Simulation summary

formula & case & method & remark & ionization potential (IP) [eV] \\
\hline
ZrSnS2Se2 & sheet, +2% uniaxial strain along a shortest lattice vector, other dimensions held & HSE03 & doubtful & 6.54 \\
GeSe & sheet & rev-vdW-DF2 & - & 4.71 \\
ordered Mo$_{0.25}$W$_{0.75}$Se$_{1.5}$Te$_{0.5}$ & isolated sheet & r2SCAN meta-GGA & doubtful & 4.93 \\
InI & sheet & HSEsol & - & 5.10 \\